S₂SeZn₃ (No. 9)
functional: Boltzmann equation in r²SCAN
max/min LTC anisotropy at 300 K (DFT-r2SCAN + BTE): 1.17
smallest eigenvalue of the κL tensor at 300 K (r2SCAN-BTE): 16.52 W/(m K)
mean ratio of phonon line width to phonon frequency at 300 K (DFT-BTE, r2SCAN): 1.48 %
average κL at 300 K (BTE, r2SCAN): 17.94 W/(m K)